Calculated properties

r²SCAN predicts that monoclinic CoNi3Al2 (Cm) (remark: doubtful: it includes the strain energy of another functional's geometry) has an energy of formation of -0.31 eV per atom.

PET-OMAD-S (machine-learned potential) predicts that monoclinic MgZn3Hg2TeSSe4 (Cm) (1 + 1 superlattice) has an energy of formation of -0.54 eV per atom.

AM05 gives cubic W3Pb (Pm-3n) an energy of formation of 0.79 eV per atom.

LDA gives Hf3Zr3CN (P312) (2 + 2 superlattice) (remark: doubtful: it includes the strain energy of another functional's geometry) an energy of formation of -0.77 eV per atom.

PBEsol gives Nb2SnSiAs2 (P-4m2) (1 + 1 superlattice) an energy of formation of -0.39 eV per atom.

PBEsol gives orthorhombic Cd5Y (Cmmm) an energy of formation of -0.21 eV per atom.

PBEsol gives monoclinic ordered BaMo0.5W0.5O4 (P2/c) (2 + 2 superlattice) an energy of formation of -2.63 eV per atom.

r²SCAN+rVV10 predicts that a nanosheet of CaTlSCl has an energy of formation of -1.77 eV per atom.

PET-MAD-S 1.6 (machine-learned potential) predicts that triclinic ZnSnGePAs (P1) has an energy of formation of -0.07 eV per atom.

LDA gives monoclinic Pt3PdCoNiSi6 (Pm) (remark: doubtful: it includes the strain energy of another functional's geometry) an energy of formation of -0.61 eV per atom.

MACE-MPA-0 (machine-learned potential) predicts that hexagonal MnCoGe (P63/mmc) has an energy of formation of -0.22 eV per atom.

PET-MAD-S 1.6 (machine-learned potential) gives beta-RbCuC2 an energy of formation of 0.18 eV per atom.

r²SCAN predicts that orthorhombic Mn4Fe2Pb3Ge3 (Pmmm) (1 + 1 superlattice) (remark: doubtful: it includes the strain energy of another functional's geometry) has an energy of formation of 0.18 eV per atom.

r²SCAN predicts that SrCaPb (Pnma) has an energy of formation of -0.77 eV per atom.

optB86b-vdW predicts that orthorhombic BaAg2ZnGe (Imm2) (remark: doubtful: it includes the strain energy of another functional's geometry) has an energy of formation of -0.27 eV per atom.

PBEsol gives TiTaRe4 (F-43m) an energy of formation of -0.11 eV per atom.